formula, case, theory, remark, harmonic vibrational wavenumber ν̃ [cm⁻¹]
(0001)-oriented β-Si3N4 with 6.0 NH2 and 6.0 NH surface species per nm², "band of the skeletal bend at C bonded to Mo and O (mixed with the skeletal bend at Mo bonded to five C and N; the lower in wavenumber of 2 such; one mode per cell) at the reacting site after the step Mo(CO)6 → Mo(CO)5* + CO, 1.5 nm² cell", PBEsol, such values missed their lab check in r2SCAN+rVV10; the product may have lower forms, 476